First-principles data

## Sr₃Al₂As₄ (C2/c), biaxially strained by +1.5% in the (100) plane
HSE06 results
theoretical energy gap: 1.87 eV

## Fr₂AsIBr₄ (I4mm), constrained to the Fr₂PIBr₄ lattice
DD-r²SCANH results
theoretical energy gap: 4.30 eV

## Mo₂Ag₂Cu (I4mm), +1.6% [001] uniaxial strain
HISS results
theoretical energy gap: 0.00 eV

## Ti2NbAl9 (Fmmm)
HSEsol results
theoretical energy gap: 0.00 eV